Simulation summary

PBEsol on HSE06 geometries predicts that a v_Si center in zinc-blende Si0.5Ge0.5 (space group F-43m) (an ordered alloy, charge -2, spin 1, about C3v symmetry, nucleus: Ge with 3 Si at 2.41 to 2.44 Å, with the most spin, mean of 3 alike) (remark: the ground state is unsure; the isotropic part lacks core polarization) has an isotropic ⁷³Ge hyperfine coupling a of -83.9 MHz and an axial ⁷³Ge hyperfine coupling b (A∥ = a + 2b) of -4.32 MHz.